Calculated properties

We ran r2SCAN+rVV10 on orthorhombic C4H4N6S4Zn (P212121) and found that its hole mass (along c) is 6.7 m_e, its hole mass (along b) is 22 m_e and its hole mass (along a) is 43 m_e.
When orthorhombic CsMnPO4 (Pna21) is calculated with r2SCAN+U, the net moment is 0.00 μB per atom.
We ran r2SCAN+rVV10 on orthorhombic CsGdMgS3 (Cmcm) and found that its electron density of states mass is 12 m_e, its effective density of conduction states at 300 K is 9.8e+20 per cm³, its distance to the next conduction band of its spin is 0.00 eV, its hole mass is 3.6 m_e, its hole density of states mass is 7.4 m_e and its effective density of valence states at 300 K is 5.1e+20 per cm³.
We ran r2SCAN+U shifted to the HSE06 gap on monoclinic SrFeO3 (P21/m) and found that its refractive index at long wavelengths is 2.36, its electronic permittivity is 5.57, its refractive index at 589 nm is 2.45, its birefringence at long wavelengths is 0.719, its birefringence at 589 nm is 0.894 and its onset of direct absorption at 1 per μm is 1.93 eV.
When Co3In4 (R-3m) is calculated with r2SCAN meta-GGA (remark: With all its spins parallel, the crystal lies 15 meV per spin above this order in r2SCAN, which is far more than in the model. So its spins don't follow the model, and none of these values can be relied on), the Curie Weiss temperature is 203 K.
When monoclinic Mg2ZrO4 (C2/m) is calculated with r2SCAN meta-GGA, the r2SCAN gap without the coupling is 4.48 eV.
We ran r2SCAN+rVV10 on Mo2Te3Se (P-6m2) and found that its volume is 24.3 Å³ per atom.
We ran r2SCAN+U on trigonal NaU(SO4)2·H2O (P3221) and found that its net moment is 0.20 μB per atom.